Simulation summary

r²SCAN predicts that MgInSn in I4mm (remark: elastically unstable) has a density of 5.83 g cm⁻³. r²SCAN gives Cr<sub>2</sub>Se<sub>3</sub> in P-31c a saturation magnetic polarisation J<sub>s</sub> of 0.68 T and a spin polarization at the Fermi level of 100 %. r2SCAN+U predicts that BaSrNbWO<sub>6</sub> in F-43m has an O 2p electron count per atom (filled states) of 5.0 and a centre of gravity of the occupied O 2p states with respect to the top of the valence band of -4.93 eV. r2SCAN+rVV10 gives Cs<sub>3</sub>RbAu<sub>6</sub>S<sub>5</sub> in P31m a S 3p electron count per atom (filled states) of 4.8 and a centre of gravity of the occupied S 3p states with respect to the top of the valence band of -2.57 eV. r²SCAN predicts that Ti<sub>6</sub>CuSb<sub>2</sub> in P-62m has a B of 118 GPa. HSE predicts that CsRbF<sub>3</sub> in Cm has a theoretical band gap of 3.23 eV. r²SCAN predicts that Sr<sub>3</sub>Ni<sub>2</sub>In<sub>3</sub> in C2/m has an interband contribution to ε<sub>2</sub> at 3 eV of 7.0 and an interband contribution to ε<sub>2</sub> at 5 eV of 3.6. r2SCAN+rVV10 gives LiTl2PaSe4 in P2/m a ΔE(VB1–VB2) of 0.51 eV. r²SCAN predicts that Hf(Se2O5)(SeO4) in Cc has an elastic tensor component C<sub>44</sub> of 24.2 GPa, an elastic tensor component C<sub>55</sub> of 35.1 GPa, an elastic tensor component C<sub>66</sub> of 19.6 GPa, an elastic tensor component C<sub>15</sub> of -0.9 GPa, an elastic tensor component C<sub>25</sub> of 0.0 GPa and an elastic tensor component C<sub>35</sub> of 2.6 GPa. r²SCAN predicts that Sc2Ni2Si in C2/c has a small-sphere absorption in water over the 400–700 nm range of 17 μm²/μm³ and a small-sphere absorption in water over the 700–1350 nm range of 5.7 μm²/μm³. r2SCAN+rVV10 shifted to the HSE06 gap gives Sr<sub>5</sub>P<sub>3</sub>H in P6<sub>3</sub>/mcm a theoretical onset–gap separation (E<sub>onset</sub> − E<sub>gap</sub>) of 0.42 eV, a direct absorption onset at α = 10 μm⁻¹ of 2.67 eV, a direct optical absorption coefficient α at λ = 589 nm of 3.0 per μm and a limiting efficiency of a 0.5-micrometre-thick solar cell based on the direct absorption spectrum of 20.8 %. r²SCAN gives Mg<sub>2</sub>Ga<sub>5</sub> in I4/mmm an elastic tensor component C<sub>11</sub> of 103 GPa, an elastic tensor component C<sub>12</sub> of 62.3 GPa, an elastic tensor component C<sub>13</sub> of 25.6 GPa, an elastic tensor component C<sub>33</sub> of 137 GPa, an elastic tensor component C<sub>44</sub> of 37.7 GPa and an elastic tensor component C<sub>66</sub> of 33.2 GPa.